With RPBE, we obtain for a (20-21)-oriented TmCo6Si4 surface (space group P-6m2, hexagonal) an adsorption energy of Cl by RPBE of -1.933 eV.

With r2SCAN, we obtain for Mo6Fe7 (space group R-3m) a magnetic moment of 0.00 μB per atom.

Calculations on interstitial Co in HfTiN2 (space group R-3m) with PBEsol yield a binding energy of one added Co atom of -4.77 eV, a volume that one added Co atom takes up of 16.0 Å³ and a change of the cell's net moment with one Co atom added of 0.00 μB.

Calculations on CrBe8Ge3Si4P16 (space group I-4, tetragonal) with r2SCAN (remark: the magnetic order is undecided) yield a magnetic moment of 0.06 μB per atom.

Calculations on a neutral missing oxygen atom in bilayer Ruddlesden–Popper La3Ni2O7 (space group Cmcm, orthorhombic) (O-rich) with r2SCAN yield a formation energy of 2.63 eV.

Calculations on Cu8ScIn7Se8S8 (space group C2, monoclinic) with r²SCANh yield a density of 5.12 g/cm³ and an energy above competing phases of 33 meV/atom.

Calculations on a dilute As solute in Ti2V3C4 (space group C2/m) with LDA yield a heat of solution of As on C's site of 2.18 eV, a heat of solution of As on C's site at saturation of 3.75 eV and a change of volume by one atom of As on C's site of 12.4 Å³.

With r2SCAN, we obtain for PbTa3S6 (space group P63/mcm, hexagonal) a formation energy of -1.19 eV per atom.

Calculations on CoAlO3 (space group P21/m, monoclinic) with r²SCAN+U+rVV10 yield a bulk modulus of 176 GPa.

With r²SCAN+rVV10, without spin-orbit coupling, averaged at 300 K, over all directions, we obtain for Mg3TeO6 (space group R-3, rhombohedral) a mean hole mass of 6.41 mₑ.

With r2SCAN, we obtain for HfTaN (space group P-3m1) a formation energy of -1.16 eV per atom.

Calculations on a (10-10)-oriented Mn2Os(CN)6 surface (space group P-31m, trigonal) with r2SCAN yield an ionization energy of 6.22 eV.

With r2SCAN, we obtain for Rb2NiF4 (space group I4/mmm, tetragonal) a formation energy of -2.73 eV per atom.

With HSE06, we obtain for TlAg3Ga20S32 (space group C2) (no spin) a density of 3.82 g/cm³.

Calculations on Ba2Y2O5 (space group C2/m, monoclinic) (carriers: electrons) with HSE06 yield a least vertical distance from the electrons' band to the next, near its edge, in HSE06, up to 5 eV of 1.64 eV.

With r²SCAN+rVV10, we obtain for the (121) surface of K3SeI (space group Pnma) a surface energy of 0.27 J/m².

With G0W0 with spin-orbit coupling, we obtain for ilmenite-type TlSbO3 a calculated band gap of 4.07 eV.

With r²SCAN+rVV10, we obtain for BaLa5Te8 (space group I-4) a magnetic moment of 0.00 μB per atom.

With HSE06, we obtain for La2TaNb(PO4)4(SO4)2 (space group P1, triclinic) a calculated least direct gap of 4.22 eV, a calculated band gap with spin-orbit coupling of 4.21 eV, a density of 3.46 g/cm³ and an energy above competing phases of 58 meV/atom.

With fully quasi-harmonic phonons in HSE06 (with r²SCAN's k-mesh correction), we obtain for ZnCN2 (space group I-42d) a mean linear thermal expansion at 300 K in the full quasi-harmonic approximation by HSE06 of 1.5 10⁻⁶/K.

Calculations on the (100) surface of Mg24Zn4Ni3SnO32 (space group I4/mmm) with r2SCAN (remark: may be polar) yield a surface energy of 0.88 J/m².

Calculations on Mg2O(OH)2 (space group P-3m1) with HSE06 yield a calculated band gap of 5.82 eV.

Calculations on a neutral missing aluminum atom in Al2Hf5N3 (space group R-3m, rhombohedral) (Al-rich) with r2SCAN yield a formation energy of 3.59 eV.

With derived from HSE06, and from the study of doping limits (r²SCAN+rVV10, against HSE06's band edges), we obtain for CdZnGe2As4 (space group I-4) a span between the two doping limits of 1.05 eV.